With RPBE on rescaled r²SCAN geometries, we obtain for cleavage through a sheet of Ir on Mo sites in the (100) plane of Mo (space group Im-3m) (2.52 Ir atoms/nm² (1 per 4 primitive surface cells), charge-neutral supercell, cleaved between atomic layers 1.58 Å apart) (remark: the same calculation in r2SCAN missed its lab check; may be of another magnetic state) an E_seg per Ir atom (bulk → relaxed cleavage surface, negative values weaken cohesion) of -1.53 eV and a relative change in relaxed cleavage energy compared with the pristine crystal of -10.2 %.